Task: estimate the r²SCAN+rVV10 result for diamond(111), with one H on each top C atom, after adsorbing 2.3 O per nm² (surface area of 0.88 nm² per cell) (remark: from a provisional projection).
Answer: mean O-C ICOHP (added O bonded to 1 C and 1 H) -11.34 eV, mean O-C bond order ICOBI (added O bonded to 1 C and 1 H) 0.93, mean O-H ICOHP (added O bonded to 1 C and 1 H) -9.50 eV and mean O-H bond order ICOBI (added O bonded to 1 C and 1 H) 0.78